Calculations on LaNi6Cu6 (Immm) with DFT-r2SCAN yield a worst-axis resistivity scaling figure of merit ρ0 × λ of 21.8 ×10⁻¹⁶ Ω m².